Calculated properties

Ni2ScB2C [I4/mmm, tetragonal], spin-orbit: if heavy by anisotropic Eliashberg theory in r2SCAN => anisotropic Migdal–Eliashberg critical temperature Tc (r²SCAN, SOC-corrected where applicable) 24.2 K
intermetallic LuMgZn2(1 1 0) slab [Fm-3m, cubic] by DFT (r2SCAN) => surface energy γ 1.3 J m-2
CuBSe2 [Pna2_1, orthorhombic] by hybrid DFT (HSE06) => calculated lowest direct bandgap 2.97 eV, calculated Eg (with SOC) 2.62 eV, crystal density 5.66 g cm⁻³, energy relative to competing phases -5 meV per atom
Ti4CP3 [P-3m1, trigonal] by DFT (r2SCAN) => ΔEf -1.2 eV per atom
Al5Pd2AgO10H2 [R-3m, rhombohedral] by DFT (r2SCAN) => shear modulus G 82 GPa, Young's modulus of elasticity 216 GPa
zinc gallium tin arsenide (ZnGa2SnAs4) [I-4, tetragonal], (1 2 1)-oriented surface by DFT (r2SCAN) => surface energy γ 0.7 J m-2
SnTiGe2Se6 [R3, rhombohedral] by r2SCAN+rVV10 => calculated difference between the minimum direct gap and the fundamental band gap of the freestanding monolayer 0.13 eV, IP of the freestanding monolayer 5.41 eV, vacuum potential step across an isolated monolayer 0.00 eV, calculated bandgap difference ΔEg (isolated layer minus bulk crystal) 0.10 eV, net sheet magnetisation of a free-standing layer 0 μB per nm²
Ga4Si3P4N12(2 2 1) slab [P-43n, cubic] by DFT (r2SCAN) (remark: may be polar) => surface energy γ 2.3 J m-2
AlLu3SrSiO9 [P2_1/c, monoclinic] by DFT (r2SCAN) => MFP below which phonons contribute 50% of κ_lat at 300 K (r²SCAN, BTE) 34.9 nm, direction-averaged phonon thermal conductivity of the isotopically pure crystal at 300 K from the Boltzmann transport equation with r2SCAN 1.91 W/(m·K), four-phonon scattering fraction for heat-carrying modes at 300 K from the Boltzmann transport equation with r2SCAN 11.0 %
WB2 [R-3m], start: r²SCAN by G0W0 from r2SCAN => excited-electron lifetime at 2 eV from one-shot GW 10.5 fs, inelastic mean free path (IMFP) of 2 eV electrons from G₀W₀ 7.9 nm, inelastic lifetime τ of 2 eV holes in the G0W0 approximation 19.4 fs, hole λ_inel (2 eV, G₀W₀) 9.2 nm, inelastic mean free path (IMFP) of 5 eV electrons from G₀W₀ 1.5 nm
zinc thorium nitride (ZnThN2) [P3m1, trigonal] by hybrid DFT (HSE06) => magnetic moment per atom 0.0 μ_B/atom
sodium gadolinium yttrium selenide (Na2GdYSe4) [R-3m, rhombohedral] by hybrid DFT (HSE06) => calculated VBM–CBM gap 2.7 eV
MgAgAs-type PtLuSb by r2SCAN+rVV10 => B0 120 GPa
calcium yttrium selenide (CaY3Se4) [Pm-3m, cubic], gap: HSE06, wavelength: 248, period: 100, width: 30, height: 150 by an index that was given by hand (remark: with an index that was given by hand) => wire grid polarizer contrast ratio at 248 nm 56.3 dB, 248 nm transmittance as a wire-grid polarizer 41 %, film refractive index at 248 nm 2.82, thin-film extinction coefficient (k) at λ = 248 nm 1.56
indium tin chloride (InSn2Cl5) [I4/mcm, tetragonal], (0 0 1)-oriented surface by r2SCAN+rVV10 => valence band maximum below the vacuum level 6.3 eV
FeI3O9 [P6_3, hexagonal] by PBEsol+U => highest longitudinal piezoelectric stress constant 1.76 C/m², piezoelectric charge coefficient d33 along the direction of its maximum 43.5 pC/N, maximum longitudinal piezoelectric voltage coefficient 289.8 mV m/N, largest shear piezoelectric strain constant 58.2 pC/N, dh 39.6 pC/N, largest squared coupling factor of the longitudinal thickness mode 41.0 %
Tm3As2S3 [I4/mmm, tetragonal] by DFT (r2SCAN) (remark: 4f levels left out) => calculated VBM–CBM gap 0.0 eV
MgS [F-43m] by r2SCAN, Reuss's bound at 300 K => bulk modulus in the Reuss approximation at T = 300 K from the r2SCAN meta-GGA 58.3 GPa [experimental value: MgS (Fm-3m): bulk modulus = 78.9 GPa]
Ge3N4 [Pmn2_1, orthorhombic] by DFT (r2SCAN) => V/N 12 Å^3/atom
Li3BO [R-3m], spin-orbit: if heavy by linear response in r2SCAN => EPC constant λ 0.49
Cs2AlOHF5 [C2/m] by r2SCAN+rVV10 => crystal density 4.05 g cm⁻³, energy relative to competing phases 53 meV per atom, atomisation energy per atom 4.45 eV per atom
NiInCr4S8 [F-43m] by Boltzmann equation in r2SCAN => proportion of κL due to wave-like phonon tunnelling at 300 K (Boltzmann equation, r2SCAN) 1.86 %, mean relative phonon linewidth at 300 K (BTE, r2SCAN) 0.72 %
LiAu2Sb [Pmmn] by DFT (r2SCAN) => signed spin polarisation of the current (majority +, minority −) 0.00 %, smallest principal value of the plasma frequency tensor 3.15 eV, maximum plasma frequency over all directions 4.16 eV, resistivity scaling figure of merit ρ0 × λ 27.4 10⁻¹⁶ Ω m², resistivity × electron MFP, best axis 23.1 10⁻¹⁶ Ω m², ρλ along the worst axis 34.8 10⁻¹⁶ Ω m²
lead tin oxide (PbSn2O6) [P2_1/c, monoclinic] by DFT (r2SCAN) => ΔEf -1.5 eV per atom